When GeSiCSn (P3m1) (under -3% of biaxial strain in the (0001) plane (on the ordered crystal's own axes)) is calculated with r2SCAN, the average DOS within approximately ±0.4 eV of the Fermi level is 0.086 states/eV per atom.
When a neutral tantalum vacancy (V_{Ta}) in TaMoCN (P3m1, #156) (periodic cell with 36 atoms) is calculated with PBE, the average DOS within approximately ±0.4 eV of the Fermi level is 0.372 states/eV per atom.
We ran PBE on a titanium atom occupying a manganese lattice site (Ti_{Mn}) in AlB2-type manganese diboride (1-in-8 replacement) and found that its average DOS within approximately ±0.4 eV of the Fermi level is 0.326 states/eV per atom, its spin polarization near the Fermi level is -12.01 %, its net magnetic moment of the simulation cell (spin only) is 2.87 μB and its largest local spin magnetic moment μ_spin is 2.340 μB.
When a barium atom occupying a strontium lattice site (Ba_{Sr}) in SrHfP2 (R-3m, #166) (1-in-7 replacement) is calculated with PBE, the average DOS within approximately ±0.4 eV of the Fermi level is 0.169 states/eV per atom.
We ran PBE+SOC on TiIn (Imma, #74) and found that its average DOS within approximately ±0.4 eV of the Fermi level is 0.841 states/eV per atom.
We ran PBE on an arsenic atom occupying a silicon lattice site (As_{Si}) (next to 1 Mo, 5 Pt and 2 Si) in MoPt2Si3 (Pmc21, #26) (1-in-12 replacement) and found that its average DOS within approximately ±0.4 eV of the Fermi level is 0.238 states/eV per atom.
When BaCaSi4 (C2221, #20) is calculated with PBE+D3(BJ), the average DOS within approximately ±0.4 eV of the Fermi level is 0.224 states/eV per atom.
When Ruddlesden–Popper Sr3V2O7 (I4/mmm) is calculated with r2SCAN (remark: doubtful: the average over energy may be far from the value at the Fermi level itself, and can even change the other way), the average DOS within approximately ±0.4 eV of the Fermi level is 0.305 states/eV per atom.
We ran PBE on a neutral Al vacancy (next to 8 Al, 2 Hf and 2 Nb) in HfNbAl6 (C2/m) (48-atom cell) and found that its average DOS within approximately ±0.4 eV of the Fermi level is 0.345 states/eV per atom.
When In2BAlSb4 (P1, #1) is calculated with PBE, the average DOS within approximately ±0.4 eV of the Fermi level is 0.099 states/eV per atom.
We ran PBE on a neutral zirconium vacancy (V_{Zr}) (next to 2 C and 4 N) in Zr2CN (Pmmm, #47) (32-atom supercell under +3% (100) biaxial strain ({110} of the parent cubic lattice)) and found that its average DOS within approximately ±0.4 eV of the Fermi level is 0.207 states/eV per atom.
When a neutral iridium vacancy (V_{Ir}) in TiIrO4 (Cmmm, #65) (periodic cell with 24 atoms) is calculated with LDA, the average DOS within approximately ±0.4 eV of the Fermi level is 0.496 states/eV per atom.
When CdGa2 (P-3m1, #164) is calculated with PBE (remark: doubtful), the average DOS within approximately ±0.4 eV of the Fermi level is 0.344 states/eV per atom.
We ran optB86b-vdW on S substituting for N in TiNbN2 (I41/amd) (6.25% S) and found that its average DOS within approximately ±0.4 eV of the Fermi level is 0.434 states/eV per atom.
When a neutral sulfur vacancy (V_{S}) in Ti2SeS (Imm2, #44) (periodic cell with 32 atoms) is calculated with PBE, the average DOS within approximately ±0.4 eV of the Fermi level is 0.514 states/eV per atom.
When a bismuth atom occupying a tantalum lattice site (Bi_{Ta}) in TaMoS3Te (P3m1, #156) (1-in-4 replacement) is calculated with PBE+D3(BJ), the average DOS within approximately ±0.4 eV of the Fermi level is 0.231 states/eV per atom.
When a tungsten atom occupying a molybdenum lattice site (W_{Mo}) in Ti2NbMoN4 (P-3m1, #164) (1-in-4 replacement) is calculated with PBEsol, the average DOS within approximately ±0.4 eV of the Fermi level is 0.566 states/eV per atom.
We ran optB88-vdW on Sn3Ge5 (P-43m, #215) and found that its average DOS within approximately ±0.4 eV of the Fermi level is 0.069 states/eV per atom.
We ran PBE on a neutral cadmium vacancy (V_{Cd}) in monteponite (cadmium oxide) (periodic cell with 32 atoms) (remark: doubtful) and found that its average DOS within approximately ±0.4 eV of the Fermi level is 0.335 states/eV per atom.
When W3VO8 (Cm, #8) is calculated with PBE+U, the average DOS within approximately ±0.4 eV of the Fermi level is 0.343 states/eV per atom.
When an arsenic atom occupying a sulfur lattice site (As_{S}) (site 3 of 3) in HfZrS3Te (P3m1, #156) (with 16.7% arsenic) is calculated with SCAN, the average DOS within approximately ±0.4 eV of the Fermi level is 0.299 states/eV per atom.
When Hf4Zr2CN5 (Cm, #8) is calculated with vdW-DF-C09, the average DOS within approximately ±0.4 eV of the Fermi level is 0.283 states/eV per atom.
When AgAu4In5 (Pm) is calculated with r2SCAN, the average DOS within approximately ±0.4 eV of the Fermi level is 0.315 states/eV per atom.
We ran PBEsol on Ge substituting for As in PtAs (P63/mmc) (12.5% Ge) and found that its average DOS within approximately ±0.4 eV of the Fermi level is 0.474 states/eV per atom.
We ran GFN1-xTB (tight binding) on an aluminum atom occupying a silicon lattice site (Al_{Si}) (3-fold site) in Si2CGe (Pmn21, #31) (with 25% aluminum) and found that its average DOS within approximately ±0.4 eV of the Fermi level is 0.092 states/eV per atom.
We ran LDA on a germanium atom occupying an aluminum lattice site (Ge_{Al}) (next to 9 Al and 5 Ru) in Ru2Al3 (I4/mmm, #139) (1-in-15 replacement) and found that its average DOS within approximately ±0.4 eV of the Fermi level is 0.299 states/eV per atom.
When the (010) surface of orthorhombic PtSi (Pnma) (7.3 Å film) is calculated with PBE, the average DOS within approximately ±0.4 eV of the Fermi level is 0.412 states/eV per atom.
When NiO (Fm-3m) is measured, the ordered moment is 1.8 μB (rock salt, for Ni, approximate). When NiO (Fm-3m) is calculated with LDA, the average DOS within approximately ±0.4 eV of the Fermi level is 0.953 states/eV per atom and the largest local spin magnetic moment μ_spin is 0.002 μB.
We ran LDA on delta-AuSn (P63/mmc, #194) and found that its average DOS within approximately ±0.4 eV of the Fermi level is 0.332 states/eV per atom.
We ran LDA on TaNbC2 (R-3m, #166) and found that its average DOS within approximately ±0.4 eV of the Fermi level is 0.336 states/eV per atom.
When a chlorine atom occupying a boron lattice site (Cl_{B}) in ZrTaB2 (R-3m, #166) (with 25% chlorine) is calculated with PBE, the average DOS within approximately ±0.4 eV of the Fermi level is 0.487 states/eV per atom.
When Be3Ga (P-6m2) is calculated with PBE (remark: doubtful), the average DOS within approximately ±0.4 eV of the Fermi level is 0.237 states/eV per atom.